harmonic transition-state theory on optB88-vdW//rev-vdW-DF2 run on IrCl(CO)3(ads) → IrCl(CO)2(ads) + CO(ads) on B-covered Ir(111), initial B coverage 21.3 atoms nm⁻², in-plane cell area 1.03 nm² (remark: the same calculation in rev-vdW-DF2 missed its lab check on clean surfaces' barriers; the barrier may be too high, as the path starts above the reactants' lowest state; the search may have missed a lower arrangement of the layer; may be too fast, as any rise to the separated fragments isn't counted) finished: log10 of the fraction of gas-phase collisions with the surface that lead to reaction at 300 °C = 0.0
harmonic transition-state theory on optB88-vdW//rev-vdW-DF2 run on reaction Sc(Me-amd)Cp2* → Sc(Me-amd)(Cp)* + (Cp)* on Al/Sc-terminated Al3Sc(111) precovered with 2.5 CH3CH(CH2)CH3 per nm², 2.03 nm² cell, Me-amd: N,N'-dimethylacetamidinate (remark: the same calculation in rev-vdW-DF2 missed its lab check on clean surfaces' barriers; the barrier may be far too high, as the path may not begin at the reactant's lowest pose; the barrier may be far too high, as the top wasn't joined to the reactant; any barrier to entering the layer is left out; no saddle, as the path falls straight to the products; may be too fast, as any rise to the separated fragments isn't counted) finished: log₁₀ of the reaction probability per gas-surface collision at 300 °C, without blocking by the layer = -4.4
harmonic transition-state theory on RPBE//rev-vdW-DF2 run on SiH3N(CH3)2* → SiH2N(CH3)2* + H* on O-precovered, Si-terminated Mo3Si(110) (16.3 O/nm²), in-plane cell area 1.35 nm² (remark: the surface itself rearranges; counts from the reactant's rearranged layer; the top may be too high, as its layer is in a higher form than the reactant's; the search may have missed a lower arrangement of the layer; may include a further rebuilding of the surface; any barrier to entering the layer is left out; may be too fast, as any rise to the separated fragments isn't counted) finished: log₁₀ of the reaction probability per gas-surface collision at 300 °C, without blocking by the layer = -10.2
harmonic transition-state theory on RPBE//rev-vdW-DF2 run on the reaction SiH3Cl* → SiH2Cl* + H* on Ni-terminated δ-Ni2Si(100) (axes b < a < c) precovered with 2.9 PF3 per nm², 1.05 nm² cell finished: log₁₀ of the reaction probability per gas-surface collision at 300 °C, without blocking by the layer = 0.0
harmonic transition-state theory on r2SCAN+rVV10//rev-vdW-DF2 run on CH3OH* → CH2OH* + H* on Ru(0001) precovered with 2.9 CH2CHCH2/nm², in-plane cell area 1.02 nm² (remark: the same calculation in rev-vdW-DF2 missed its lab check on clean surfaces' barriers; any barrier to entering the layer is left out) finished: log₁₀ of the reaction probability per gas-surface collision at 300 °C, without blocking by the layer = -4.0
harmonic transition-state theory on optB88-vdW//rev-vdW-DF2 run on reaction Cu(Me-amd)* → Cu* + Me-amd* on Al-terminated θ-CuAl2(001) precovered with 6.2 C2H5 per nm², 1.46 nm² cell, Me-amd: N,N'-dimethylacetamidinate (remark: the same calculation in rev-vdW-DF2 missed its lab check on clean surfaces' barriers; the layer has a lower arrangement that the search missed; the barrier may be far too high, as the path may not begin at the reactant's lowest pose; the saddle has no imaginary mode on a rigid slab; the surface itself rearranges; may be too fast, as any rise to the separated fragments isn't counted) finished: log₁₀ of the reaction probability per gas-surface collision at 300 °C, without blocking by the layer = 0.0
harmonic transition-state theory on rev-vdW-DF2 run on H2O2* dissociation to OOH* and H* on the Mo(110) surface with 2.3 preadsorbed EtCp ligands per nm², in-plane cell area 1.75 nm² (remark: this method missed its lab check on clean surfaces' barriers; any barrier to entering the layer is left out; only an estimate, as no saddle converged; may be too fast, as any rise to the separated fragments isn't counted) finished: log₁₀ of the reaction probability per gas-surface collision at 300 °C, without blocking by the layer = 0.0
harmonic transition-state theory on RPBE//rev-vdW-DF2 run on *Co(CO)3(NO) decomposition to *Co(CO)2(NO) + *CO over the Si-terminated (111) facet of CoSi2 already covered by 8.1 Cl adatoms per nm², in-plane cell area 1.12 nm² (remark: the surface itself rearranges; may be too fast, as any rise to the separated fragments isn't counted) finished: log₁₀ of the reaction probability per gas-surface collision at 300 °C, without blocking by the layer = -18.5
harmonic transition-state theory on rev-vdW-DF2 run on reaction Rh(Me-amd)(CO)2* → Rh(CO)2* + Me-amd* on Rh(111) precovered with 11.4 Al per nm², 1.57 nm² cell, Me-amd: N,N'-dimethylacetamidinate (remark: this method missed its lab check on clean surfaces' barriers; the layer has a lower arrangement that the search missed; the surface itself rearranges; the search may have missed a lower arrangement of the layer; no saddle, as the path falls straight to the products; may be too fast, as any rise to the separated fragments isn't counted) finished: log10 of the fraction of gas-phase collisions with the surface that lead to reaction at 300 °C = 0.0
harmonic transition-state theory on RPBE//rev-vdW-DF2 run on reaction Si2Cl6* → 2 SiCl3* on Co/Si-terminated CoSi(100) precovered with 1.3 iPr-amd per nm², 1.56 nm² cell, iPr-amd: N,N'-diisopropylacetamidinate (remark: only an estimate, as no saddle converged; may be too fast, as any rise to the separated fragments isn't counted) finished: log₁₀ of the reaction probability per gas-surface collision at 300 °C, without blocking by the layer = -28.4
harmonic transition-state theory on optB88-vdW//rev-vdW-DF2 run on MoOCl4* dissociation into MoOCl3* and Cl* on the Si-terminated (112) surface of tetragonal MoSi2 with 5.6 preadsorbed I atoms per nm², in-plane cell area 1.24 nm² (remark: the same calculation in rev-vdW-DF2 missed its lab check on clean surfaces' barriers; the surface itself rearranges; the layer rearranges into a higher form than its reference, and a lower one may exist; the search may have missed a lower arrangement of the layer; any barrier to entering the layer is left out; may be too fast, as any rise to the separated fragments isn't counted) finished: log₁₀ of the reaction probability per gas-surface collision at 300 °C, without blocking by the layer = 0.0
harmonic transition-state theory on RPBE//rev-vdW-DF2 run on reaction Ru(Me-amd)2(CO)2* → Ru(Me-amd)2(CO)* + CO* on Al-terminated RuAl(100) precovered with 14.9 Al per nm², 1.61 nm² cell, Me-amd: N,N'-dimethylacetamidinate (remark: the saddle has no imaginary mode on a rigid slab; the surface itself rearranges; the layer is metastable; an earlier saddle may be higher; may be too fast, as any rise to the separated fragments isn't counted) finished: log10 of the fraction of gas-phase collisions with the surface that lead to reaction at 300 °C = -29.6
harmonic transition-state theory on r2SCAN+rVV10//rev-vdW-DF2 run on Si2H6(ads) → SiH3SiH2(ads) + H(ads) on Si-terminated NiSi2(111), CH2CHCH2-precovered at 5.2 nm⁻², in-plane cell area 1.15 nm² (remark: the same calculation in rev-vdW-DF2 missed its lab check on clean surfaces' barriers; the layer has a lower arrangement that the search missed; the surface itself rearranges; counts from the reactant's rearranged layer; the search may have missed a lower arrangement of the layer) finished: log₁₀ of the reaction probability per gas-surface collision at 300 °C, without blocking by the layer = -12.1
harmonic transition-state theory on r2SCAN+rVV10//rev-vdW-DF2 run on SiH3CH3* → SiH2CH3* + H* on Cl-precovered, Si-terminated NbSi2(10-12) (9.1 Cl/nm²), in-plane cell area 1.53 nm² (remark: the same calculation in rev-vdW-DF2 missed its lab check on clean surfaces' barriers; the layer has a lower arrangement that the search missed; the surface itself rearranges; the layer rearranges into a higher form than its reference, and a lower one may exist; the search may have missed a lower arrangement of the layer; may include a further rebuilding of the surface; the barrier may be far too high, as the top wasn't joined to the reactant; getting through the layer probably has a higher barrier; no saddle, as the path falls straight to the products) finished: log₁₀ of the reaction probability per gas-surface collision at 300 °C, without blocking by the layer = -5.9
harmonic transition-state theory on RPBE//rev-vdW-DF2 run on reaction Si3H8* → SiH3SiH2* + SiH3* on Si-terminated TaSi2(10-12) whose surface already holds 3.9 N(CH3)2 per nm², in-plane cell area 1.53 nm² (remark: the surface itself rearranges; the layer rearranges into a higher form than its reference, and a lower one may exist; only an estimate, as no saddle converged) finished: log₁₀ of the reaction probability per gas-surface collision at 300 °C, without blocking by the layer = -29.9
harmonic transition-state theory on r2SCAN+rVV10//rev-vdW-DF2 run on WO2Cl2* dissociation into WOCl2* and O* on the Si-terminated (112) surface of tetragonal WSi2 with 5.6 preadsorbed I atoms per nm², in-plane cell area 1.24 nm² (remark: the same calculation in rev-vdW-DF2 missed its lab check on clean surfaces' barriers; the surface itself rearranges; counts from the reactant's rearranged layer; the top may be too high, as its layer is in a higher form than the reactant's; may include a further rebuilding of the surface; may be too fast, as any rise to the separated fragments isn't counted) finished: log₁₀ of the reaction probability per gas-surface collision at 300 °C, without blocking by the layer = 0.0
harmonic transition-state theory on RPBE//rev-vdW-DF2 run on reaction Ni(iPr-amd)2* → Ni(iPr-amd)* + iPr-amd* on Ni/Si-terminated NiSi(111) precovered with 1.3 N(CH3)2 per nm², 1.54 nm² cell, iPr-amd: N,N'-diisopropylacetamidinate (remark: the surface itself rearranges; the layer rearranges into a higher form than its reference, and a lower one may exist; DFT didn't follow the whole path; may be too fast, as any rise to the separated fragments isn't counted) finished: log₁₀ of the reaction probability per gas-surface collision at 300 °C, without blocking by the layer = -27.7
harmonic transition-state theory on rev-vdW-DF2 run on reaction Ti(CH3)2Cp2* → Ti(CH2)(CH3)Cp2* + H* on Si-terminated C54-TiSi2(111) precovered with 17.6 Ti per nm², in-plane cell area 1.82 nm² (remark: this method missed its lab check on clean surfaces' barriers; the program warned about an electronic state; may be too fast, as any rise to the separated fragments isn't counted) finished: log10 of the fraction of gas-phase collisions with the surface that lead to reaction at 300 °C = 0.0